Calculated properties

Compound & Case & Functional & Remark & Minimum O-Cu internuclear distance [Å] & avg. Bader charge (O solutes) [e] & Voronoi volume averaged over the oxygen impurity atoms [Å3] \\
\hline
O segregated to the Σ75 (3 $\bar{4}$ 0)/(2 $\bar{1}$1 10) asymmetric grain boundary (52.2°) in fcc Cu & lowest arrangement found, 2.09 solute atoms per nm² & r²SCAN & the solute changed the boundary's structure & 1.93 & -1.10 & 9.9 \\